Calculated properties

We ran DFT-LDA on BaTiO3 (perovskite, 8 f.u. cell, 1 In in place of Ti, 1 F in place of O) (lowest arrangement found, stress-free, space group P1, pseudocubic axes a ≤ b ≤ c, single domain at 0 K and fixed strain) (remark: the same calculation in r2SCAN+rVV10 missed its lab check; the cell is polar, so this may be a frozen ferroelectric's response) and found that its lowest eigenvalue of ε(0) is 34.9, its second-largest eigenvalue of the total (electronic + ionic) dielectric tensor is 46.1 and its largest principal component of the total (electronic + ionic) static dielectric tensor is 77.9. When CaTiO3 (perovskite, 8 f.u. cell, 4 Na in place of Ca, 4 Ta in place of Ti) (one quasi-random cell, stress-free, space group P1, pseudocubic axes a ≤ b ≤ c, single domain at 0 K and fixed strain) is calculated with DFT-LDA (remark: the same calculation in r2SCAN+rVV10 missed its lab check; the perovskite cell's tilts and polarity may come from its cation order; the cell is polar, so this may be a frozen ferroelectric's response; r2SCAN+rVV10 overestimates undoped CaTiO3's permittivity), the lowest eigenvalue of ε(0) is 67.9, the second-largest eigenvalue of the total (electronic + ionic) dielectric tensor is 88.7 and the largest principal component of the total (electronic + ionic) static dielectric tensor is 92.5.